Calculated properties

At the r²SCAN level, tetragonal Mo3Ge5 (#118) shows a density of 8.40 g/cm³, an energy above competing phases of 88 meV/atom, a cohesive energy of 4.59 eV/atom and a states at Fermi level of 0.57 per eV per atom.
According to r²SCAN, rhombohedral PtBe (#166) has a shear modulus of 54 GPa and a Young's modulus of 149 GPa.